Calculated properties

HSE06 on r2SCAN geometries predicts that an O atom (bonded to 3 In and 1 Ga; 3.96 Å from the defect) at interstitial H (charge +1; as a hydroxyl; nearest metals Ga at 2.4 Å, In at 2.6 Å, Ga at 2.8 Å, Ga at 2.9 Å and In at 3.0 Å) in non-crystalline In-Ga oxide of metal composition In:Ga = 2:1 (remark: such values missed their lab check; a learned potential made the glass; the sign means little, as η is near 1) has a ¹⁷O NMR quadrupolar coupling parameter C_Q of -2.03 MHz.
DFT (r2SCAN) predicts that an O atom (bonded to 3 Ga at 1.87 to 1.92 Å) in amorphous In-Ga oxide (In:Ga = 1:5) (defect-free, quenched sample 7) (remark: such values missed their lab check; a learned potential made the glass) has a ¹⁷O NMR quadrupolar coupling parameter C_Q of 5.62 MHz and an electric-field-gradient (EFG) asymmetry η of 0.23.
HSE06 on r2SCAN geometries gives an O atom (bonded to 2 Ga and 1 Zn; 3.62 Å from the defect) at interstitial H (charge +1; as a hydroxyl; nearest metals Ga at 2.3 Å, Zn at 2.4 Å, Zn at 2.5 Å, Zn at 2.7 Å and Ga at 2.9 Å) in amorphous In-Ga-Zn-O (In:Ga:Zn = 1:3:2) (remark: such values missed their lab check; a learned potential made the glass; includes a lasting rearrangement of the glass) a ¹⁷O NMR quadrupolar coupling parameter C_Q of 5.08 MHz.
HSE06 on r2SCAN geometries gives an O atom (bonded to 1 In and 2 Zn; 3.40 Å from the defect) at an O vacancy with one H 4.2 Å away (charge +1; as H on metal; the missing O was bonded to 3 In and 1 Zn; the metals nearest to the vacant site are In at 2.0 Å, In at 2.3 Å, In at 2.5 Å, Zn at 2.6 Å and Zn at 2.6 Å) in amorphous In-Zn oxide (In:Zn = 1:1) (remark: such values missed their lab check; a learned potential made the glass) a ¹⁷O NMR quadrupolar coupling parameter C_Q of 3.52 MHz.
DFT (r2SCAN) predicts that an O atom (bonded to 1 In and 3 Zn; 2.86 Å from the defect) at an O vacancy holding one H (charge +1; as H on metal; the missing O was bonded to 1 In and 3 Zn; nearest metals Zn at 1.8 Å, In at 2.1 Å, Zn at 2.5 Å, Zn at 2.6 Å and Zn at 2.9 Å) in non-crystalline In-Zn oxide of metal composition In:Zn = 1:3 (remark: such values missed their lab check; a learned potential made the glass) has a ¹⁷O NMR quadrupolar coupling parameter C_Q of 3.49 MHz and an electric-field-gradient (EFG) asymmetry η of 0.06.
HSE06 on r2SCAN geometries gives an O atom (bonded to 4 In; 3.16 Å from the defect) at interstitial H (charge -1; as a hydroxyl; nearest metals Zn at 2.4 Å, Zn at 2.6 Å, In at 2.7 Å, In at 2.8 Å and In at 2.8 Å) in non-crystalline In-Zn oxide of metal composition In:Zn = 2:1 (remark: such values missed their lab check; a learned potential made the glass; it may ionize in a larger cell; metals trap two of the electrons, and in HSE06 such forms are almost never as stable as charge +1) a ¹⁷O NMR quadrupolar coupling parameter C_Q of -2.56 MHz.
LAK on r2SCAN geometries predicts that an O atom (bonded to 3 Ga; 3.86 Å from the defect) at interstitial H (charge -1; as a hydroxyl; nearest metals Ga at 2.4 Å, Zn at 2.5 Å, Zn at 2.7 Å, Ga at 3.2 Å and Ga at 3.2 Å) in non-crystalline Ga-Zn oxide of metal composition Ga:Zn = 2:1 (remark: such values missed their lab check; a learned potential made the glass; metals trap two of the electrons) has a ¹⁷O NMR quadrupolar coupling parameter C_Q of 6.48 MHz.
HSE06 on r2SCAN geometries gives an O atom (bonded to 1 In, 1 Ga and 2 Zn; 2.83 Å from the defect) at interstitial H (charge -1; as H on metal; nearest metals Zn at 1.6 Å, Zn at 1.9 Å, Zn at 2.7 Å, Ga at 2.9 Å and Zn at 3.3 Å) in amorphous In-Ga-Zn-O (In:Ga:Zn = 1:3:6) (remark: such values missed their lab check; a learned potential made the glass; usually not the lowest form at this charge; includes a lasting rearrangement of the glass) a ¹⁷O NMR quadrupolar coupling parameter C_Q of 2.69 MHz.
LAK on r2SCAN geometries predicts that an O atom (bonded to 3 In and 1 Zn; 2.79 Å from the defect) at an O vacancy with one H 2.4 Å away (charge -1; as H on metal; the missing O was bonded to 1 In, 1 Ga and 2 Zn; the metals nearest to the vacant site are In at 1.7 Å, In at 1.9 Å, Ga at 2.5 Å, In at 2.5 Å and In at 3.4 Å) in amorphous In-Ga-Zn-O (In:Ga:Zn = 3:2:1) (remark: such values missed their lab check; a learned potential made the glass; it may ionize in a larger cell; metals trap two of the electrons, and in HSE06 such forms are almost never as stable as charge +1) has a ¹⁷O NMR quadrupolar coupling parameter C_Q of -1.94 MHz.
LAK on r2SCAN geometries gives an O atom (bonded to 1 Ga and 2 Zn; to 1 Ga and 3 Zn without the defect; 2.89 Å from the defect) at an O vacancy holding one H (charge +1; as H on metal; the missing O was bonded to 3 Ga; nearest metals Ga at 1.8 Å, Ga at 1.9 Å, Ga at 2.5 Å, Zn at 3.4 Å and Zn at 3.6 Å) in amorphous Ga-Zn oxide (Ga:Zn = 1:2) (remark: such values missed their lab check; a learned potential made the glass; includes a lasting rearrangement of the glass) a ¹⁷O NMR quadrupolar coupling parameter C_Q of 5.34 MHz.
HSE06 on r2SCAN geometries predicts that an O atom (bonded to 3 In and 1 Zn at 2.04 to 2.27 Å) in amorphous In-Ga-Zn-O (In:Ga:Zn = 4:1:1) (no defects, quench #7) (remark: such values missed their lab check; a learned potential made the glass) has a ¹⁷O NMR quadrupolar coupling parameter C_Q of 2.15 MHz.
LAK on r2SCAN geometries predicts that an O atom (bonded to 1 In and 3 Ga; to 2 Ga without the defect; 2.67 Å from the defect) at interstitial H (charge -1; as H on metal; nearest metals Ga at 1.6 Å, Ga at 2.7 Å, Ga at 2.9 Å, Zn at 3.2 Å and Zn at 3.4 Å) in amorphous In-Ga-Zn-O (In:Ga:Zn = 1:2:1) (remark: such values missed their lab check; a learned potential made the glass; usually not the lowest form at this charge) has a ¹⁷O NMR quadrupolar coupling parameter C_Q of 3.99 MHz.
HSE06 on r2SCAN geometries predicts that an O atom (bonded to 2 In and 1 Ga; 3.61 Å from the defect) at interstitial H (charge -1; as a hydroxyl; nearest metals Ga at 2.3 Å, In at 2.7 Å, In at 2.8 Å, In at 2.9 Å and In at 3.1 Å) in non-crystalline In-Ga oxide of metal composition In:Ga = 3:1 (remark: such values missed their lab check; a learned potential made the glass; metals trap two of the electrons, and in HSE06 such forms are almost never as stable as charge +1; includes a lasting rearrangement of the glass) has a ¹⁷O NMR quadrupolar coupling parameter C_Q of 5.14 MHz.
DFT (r2SCAN) predicts that an O atom (bonded to 1 In, 1 Ga and 1 Zn; to 1 In, 1 Ga and 2 Zn without the defect; 1.99 Å from the defect) at an O vacancy (charge +2; the missing O was bonded to 1 In and 3 Ga; nearest metals Ga at 2.1 Å, Ga at 2.2 Å, Ga at 2.3 Å, In at 2.5 Å and Ga at 3.1 Å) in amorphous In-Ga-Zn-O (In:Ga:Zn = 1:4:1) (remark: such values missed their lab check; a learned potential made the glass; includes a lasting rearrangement of the glass) has a ¹⁷O NMR quadrupolar coupling parameter C_Q of 5.23 MHz and an electric-field-gradient (EFG) asymmetry η of 0.42.
DFT (r2SCAN) predicts that an O atom (bonded to 2 In and 2 Zn at 2.01 to 2.16 Å) in amorphous In-Ga-Zn-O (In:Ga:Zn = 5:1:6) (no defects, quench #7) (remark: such values missed their lab check; a learned potential made the glass) has a ¹⁷O NMR quadrupolar coupling parameter C_Q of -2.06 MHz and an electric-field-gradient (EFG) asymmetry η of 0.51.
HSE06 on r2SCAN geometries predicts that an O atom (bonded to 1 In, 1 Ga and 1 Zn; 3.00 Å from the defect) at an O vacancy with one H 3.4 Å away (charge -1; as H on metal; the missing O was bonded to 2 Ga and 2 Zn; the metals nearest to the vacant site are Zn at 1.3 Å, Zn at 1.6 Å, Ga at 2.3 Å, In at 2.8 Å and Ga at 3.2 Å) in melt-quenched amorphous InGaZnO4 (quench rate 3 K/ps) (remark: such values missed their lab check; a learned potential made the glass; it may ionize in a larger cell; metals trap two of the electrons, and in HSE06 such forms are almost never as stable as charge +1) has a ¹⁷O NMR quadrupolar coupling parameter C_Q of 5.50 MHz.
LAK on r2SCAN geometries predicts that an O atom (bonded to 2 In and 2 Zn; 2.70 Å from the defect) at interstitial H (charge -1; as H on metal; nearest metals In at 1.9 Å, In at 2.0 Å, Zn at 2.8 Å, In at 2.9 Å and Zn at 3.1 Å) in non-crystalline In-Zn oxide of metal composition In:Zn = 1:2 (remark: such values missed their lab check; a learned potential made the glass; usually not the lowest form at this charge) has a ¹⁷O NMR quadrupolar coupling parameter C_Q of -2.25 MHz.
LAK on r2SCAN geometries gives an O atom (bonded to 1 In and 3 Zn; 2.66 Å from the defect) at an O vacancy with one H 2.6 Å away (charge +1; as H on metal; the missing O was bonded to 1 In and 3 Zn; the metals nearest to the vacant site are Zn at 2.4 Å, Zn at 2.6 Å, Zn at 2.7 Å, In at 2.9 Å and Zn at 3.1 Å) in non-crystalline In-Zn oxide of metal composition In:Zn = 1:5 (remark: such values missed their lab check; a learned potential made the glass; includes a lasting rearrangement of the glass) a ¹⁷O NMR quadrupolar coupling parameter C_Q of 1.57 MHz.
HSE06 on r2SCAN geometries predicts that an O atom (bonded to 1 In and 3 Zn at 1.97 to 2.24 Å) in amorphous In-Ga-Zn-O (In:Ga:Zn = 5:1:3) (no defects, quench #5) (remark: such values missed their lab check; a learned potential made the glass) has a ¹⁷O NMR quadrupolar coupling parameter C_Q of 2.92 MHz.
HSE06 on r2SCAN geometries gives an O atom (bonded to 3 In; 3.29 Å from the defect) at an O vacancy (charge +2; the missing O was bonded to 3 In; nearest metals In at 2.2 Å, In at 2.4 Å, In at 2.7 Å, Zn at 2.9 Å and In at 3.4 Å) in non-crystalline In-Zn oxide of metal composition In:Zn = 5:1 (remark: such values missed their lab check; a learned potential made the glass) a ¹⁷O NMR quadrupolar coupling parameter C_Q of 4.92 MHz.
LAK on r2SCAN geometries gives an O atom (bonded to 2 In, 1 Ga and 1 Zn; 2.98 Å from the defect) at interstitial H (charge -1; as H on metal; nearest metals Ga at 1.7 Å, In at 2.2 Å, Ga at 2.8 Å, Zn at 2.9 Å and In at 3.0 Å) in amorphous In-Ga-Zn-O (In:Ga:Zn = 2:3:1) (remark: such values missed their lab check; a learned potential made the glass; usually not the lowest form at this charge; includes a lasting rearrangement of the glass) a ¹⁷O NMR quadrupolar coupling parameter C_Q of -1.23 MHz.
HSE06 on r2SCAN geometries gives an O atom (bonded to 2 In and 2 Zn at 1.97 to 2.18 Å) in amorphous In-Ga-Zn-O (In:Ga:Zn = 2:1:2) (no defects, quench #7) (remark: such values missed their lab check; a learned potential made the glass) a ¹⁷O NMR quadrupolar coupling parameter C_Q of -1.94 MHz.
DFT (r2SCAN) gives an O atom (bonded to 1 In and 2 Zn; 3.39 Å from the defect) at interstitial H (charge +1; as a hydroxyl; nearest metals Ga at 2.2 Å, Zn at 2.4 Å, Zn at 2.6 Å, Ga at 2.9 Å and In at 2.9 Å) in amorphous In-Ga-Zn-O (In:Ga:Zn = 2:1:3) (remark: such values missed their lab check; a learned potential made the glass) a ¹⁷O NMR quadrupolar coupling parameter C_Q of 5.44 MHz and an electric-field-gradient (EFG) asymmetry η of 0.52.
HSE06 on r2SCAN geometries predicts that an O atom (bonded to 1 Ga and 3 Zn at 1.88 to 2.08 Å) in amorphous In-Ga-Zn-O (In:Ga:Zn = 1:1:2) (no defects, quench #8) (remark: such values missed their lab check; a learned potential made the glass) has a ¹⁷O NMR quadrupolar coupling parameter C_Q of -4.41 MHz.